| Crystal | Symmetry | Functional | Remark | Highest optical phonon frequency at Γ [1/cm] |
|---|---|---|---|---|
| Hf3PtSe8 | C2/m | rVV10 | without LO-TO splitting | 219 |
| SnCoTi | P6₃/mmc | MACE-MPA-0 (machine-learned potential) | without LO-TO splitting | 284 |
| HgLi₂SiSe₄ | I4̄2m | DFT (PBEsol) | without LO-TO splitting | 434 |
| Nb5S4 | I4/m | DFT (PBEsol) | without LO-TO splitting | 369 |